DFT results

4H-silicon carbide, Ru$_{i}$, 4H polytype, charge -1, spin 1/2, about C1 symmetry, nucleus: C with 4 Si at 1.85 to 1.89 Å, 4.7 Å from the atom with the most spin
functional: HSE06
¹³C hyperfine tensor eigenvalue with the smallest absolute value: 20.3 MHz
intermediate-magnitude principal value of the ¹³C hyperfine tensor: 20.4 MHz
¹³C hyperfine tensor eigenvalue with the largest absolute value: 26.3 MHz
core spin-polarisation contribution to the ¹³C Fermi contact term: -1.50 MHz